Calculations on La2NiPtSn intermetallic (Pm, #6) with vdW-DF-cx (remark: doubtful: it includes the strain energy of another functional's geometry) yield a ΔE_mix vs. Cmmm La2Ni2Sn and Cmmm La2Pt2Sn of -17.58 meV/atom.